compound	space group	functional	remark	E$_f$ [eV/atom]
Sr$_2$HfZrO$_6$	P4/mmm	PW91	-	-3.45
WCrN$_2$	P3m1	PET-OMat-S (machine-learned potential)	doubtful: it relaxed to a cell whose proportions differ from the given one's by over 8%	-0.36
RuRhGa2	P4/mmm	PW91	doubtful: it includes the strain energy of another functional's geometry	-0.45
GaAlO3	R-3c	GGA-PBEsol	-	-2.46